Calculated properties

a-Sn–In–Zr–Ga–O (10.5 at.% Sn, 10.1 at.% In, 9 at.% Zr, 6.5 at.% Ga and 63.9 at.% O) by r2SCAN+rVV10 (remark: a learned potential made the glass) → density 6.15 g/cc
a-Si–Y–B–O (26.4 at.% Si, 5.9 at.% Y, 2.4 at.% B and 65.3 at.% O) by r2SCAN+rVV10 (remark: a learned potential made the glass) → density 2.736 g/cc, Young's modulus 65.676 GPa, mean coordination of the cations 4.250, mean nearest-neighbour bond distance 1.771 Å, formation energy E_f -3.066 eV/atom
a-La–Nb–Ga–O (18.3 at.% La, 12 at.% Nb, 4.9 at.% Ga and 64.8 at.% O) by r2SCAN+rVV10 (remark: a learned potential made the glass) → density 5.717 g/cc, Young's modulus 83.770 GPa, mean coordination of the cations 6.382, mean nearest-neighbour bond distance 2.286 Å, formation energy E_f -3.260 eV/atom
amorphous Ta61Si8Te31 oxide by r2SCAN+rVV10 (remark: a learned potential made the glass) → density 6.425 g/cc, Young's modulus 73.770 GPa, mean coordination of the cations 5.062, mean nearest-neighbour bond distance 1.936 Å, formation energy E_f -2.472 eV/atom
a-Hf–Al–Zr–O (23.3 at.% Hf, 5.8 at.% Al, 5.1 at.% Zr and 65.7 at.% O) by r2SCAN+rVV10 (remark: a learned potential made the glass) → density 8.112 g/cc, Young's modulus 156.162 GPa, mean coordination of the cations 6.150, mean nearest-neighbour bond distance 2.072 Å, formation energy E_f -3.640 eV/atom
FeNiB amorphous alloy (atomic ratio Fe:Ni:B = 56:27:17) by DFT (r2SCAN) (remark: a learned potential made the glass) → density 7.714 g/cc, mean coordination number 12.105, mean nearest-neighbour bond distance 2.469 Å, formation energy E_f 0.015 eV/atom
a-Sn–Ga–In–O (27.3 at.% Sn, 4.5 at.% Ga, 2.8 at.% In and 65.5 at.% O) by r2SCAN+rVV10 (remark: a learned potential made the glass) → density 6.53 g/cc
a-Al–Y–Sc–La–O (20 at.% Al, 11.2 at.% Y, 5.2 at.% Sc, 3.6 at.% La and 60 at.% O) by r2SCAN+rVV10 (remark: a learned potential made the glass) → density 4.24 g/cc
amorphous La48Hf25Al17Mg10 oxynitride with 29% N by r2SCAN+rVV10 (remark: a learned potential made the glass) → density 6.469 g/cc, Young's modulus 99.367 GPa, mean coordination of the cations 5.616, mean nearest-neighbour bond distance 2.284 Å, formation energy E_f -2.918 eV/atom
amorphous Si18Se39S28Te15 by r2SCAN+rVV10 (remark: a learned potential made the glass) → density 3.526 g/cc, Young's modulus 13.341 GPa, mean coordination number 2.390, mean nearest-neighbour bond distance 2.312 Å, formation energy E_f -0.247 eV/atom
a-Hf–Zr–Si–O (24.3 at.% Hf, 6 at.% Zr, 3 at.% Si and 66.7 at.% O) by r2SCAN+rVV10 (remark: a learned potential made the glass) → density 8.080 g/cc, Young's modulus 133.217 GPa, mean coordination of the cations 6.206, mean nearest-neighbour bond distance 2.084 Å, formation energy E_f -3.628 eV/atom
a-Si–Mg–O–N (26.1 at.% Si, 15.3 at.% Mg, 41 at.% O and 17.6 at.% N) by r2SCAN+rVV10 (remark: a learned potential made the glass) → density 2.81 g/cc